First-principles data

Compound  Space group  System  Method  Remark  Result
(101) surface of α-cristobalite SiO2 at an initial F coverage of 4.9 nm⁻² and an added HF coverage of 0.6 nm⁻²  -  1.63 nm² slab cell  r²SCAN+rVV10  a rebuilt layer, which a real surface needn't reach  Q_Bader (mean, before modification) of surface Si that ends up bonded to 1 added F 3.36 e; Q_Bader (mean, after modification) of surface Si bonded to 1 added F 3.37 e; mean Si–O back-bond length before modification, for back bonds that stay intact, surface Si bonded to 1 of the added F 1.614 Å; dbb(Si–O), mean over intact back bonds, after modification, surface Si bonded to 1 added F 1.608 Å
gas-phase dissociation Nb(NtBu)Cl3⁺ → Nb(NtBu)Cl2⁺ + Cl  -  -  ωB97M-V//ωB97X-D3(BJ)  not checked against measurements  fragmentation energy at 0 K 2.79 eV
Al3Sc (L12, Cu3Au structure type), Σ5 (310)[001] symmetric tilt GB, S on Sc site  -  one segregated atom for every 1.06 nm² of boundary  RPBE  not checked against measurements  effect of solute on work of separation, per solute atom, Rice-Wang (positive = cohesion-enhancing, negative = embrittling), without solute rearrangement to other surface sites -1.28 eV
gas-phase dissociative electron attachment e⁻ + thiophene → C4H3S⁻ (SMILES [c]1ccsc1) + H  -  -  PBE0-D3(BJ)//ωB97X-D3(BJ)  not checked against measurements  thermodynamic energy threshold E_thr at 0 K 3.39 eV
SiI2N(C(CH3)(NCH(CH3)2))(CH(CH3)2) adsorbed on Ni/Si-terminated NiSi(111)  -  -  rev-vdW-DF2  this method missed its lab check  formation energy relative to CH4(g), NH3(g), SiH4(g), HI(g) and H2(g) 2.42 eV
zinc-blende GaAs  F-43m  Ni on Ga's site, net spin 2 μB at charge -1 and 1 μB at charge -2  HSE  such values missed their lab check  E_rel (q = -1, from the q = -2 geometry) 0.14 eV; Huang–Rhys factor on the q = -1 potential energy surface, starting from the q = -2 structure 9.5; ħω_eff, charge state q = -1, along the -1/-2 configuration coordinate 14 meV; E_rel (q = -2, from the q = -1 geometry) 0.13 eV; Huang–Rhys factor on the q = -2 potential energy surface, starting from the q = -1 structure 8.9; ħω_eff, charge state q = -2, along the -1/-2 configuration coordinate 13 meV
electron-attachment-induced fragmentation of vapor-phase SnFCl3 into SnFCl2⁻ and neutral Cl  -  -  CCSD(T)//ωB97X-D3(BJ)  not checked against measurements  thermodynamic energy threshold E_thr at 0 K -0.53 eV
niobium–antimony neutral-atom pair in isolation  -  lowest-energy state found, classical scattering from the repulsive branch, Nb incident on Sb at rest, as a function of laboratory energy  scalar-relativistic r²SCAN  not checked against measurements  nuclear stopping cross-section εn at an incident energy of 176 eV 474 eV Å²; nuclear stopping cross-section εn at an incident energy of 529 eV 886 eV Å²; nuclear stopping cross-section εn at an incident energy of 1763 eV 1630 eV Å²; nuclear stopping cross-section εn at an incident energy of 5289 eV 2640 eV Å²
intermediate complex on the reactant side of the transition state for the gas-phase insertion MoCl5 + SiCl2 → Mo(SiCl3)Cl4  -  spin multiplicity 2  r²SCAN-D4//ωB97X-D3(BJ)  not checked against measurements  H(298 K) − ΣH(free reactants, 298 K) -51.8 kJ/mol
cubic OsSi  Pm-3m, cubic  randomly distributed Os vacancies, concentration 12% on the osmium sublattice, 6.1 per 100 sites overall  GGA-PBEsol  -  typical nearest-neighbor distance d(Os–Os) 2.91 Å; typical dNN(Os→Si) 2.48 Å; typical nearest-neighbor distance d(Si–Si) 2.80 Å
surface-bound NH on the mixed Al/Rh-terminated (110) plane of RhAl  -  slab cell with a surface area of 1.01 nm²  RPBE//rev-vdW-DF2  not checked against measurements; the surface itself rearranges  mean reaction energy per adsorbate for forming the adlayer from NH3(g) and H2(g), at 8.9 nm⁻² 0.47 eV; mean reaction energy per adsorbate for forming the adlayer from NH3(g) and H2(g), at 9.9 nm⁻² 0.54 eV; mean reaction energy per adsorbate for forming the adlayer from NH3(g) and H2(g), at 11.9 nm⁻² 0.76 eV; mean reaction energy per adsorbate for forming the adlayer from NH3(g) and H2(g), at 12.9 nm⁻² 0.90 eV
amorphous In-Ga-Zn-O (In:Ga:Zn = 2:1:2)  -  In atom (bonded to 6 O; 3.28 Å from the defect) at an O vacancy (charge +2; the missing O was bonded to 3 In and 1 Zn; nearest metals In at 2.1 Å, Zn at 2.1 Å, In at 2.3 Å, In at 2.7 Å and In at 3.3 Å)  HSE06 on r²SCAN geometries  such values missed their lab check, which had only other elements; a learned potential made the glass  indium-115 quadrupolar coupling C_Q -244 MHz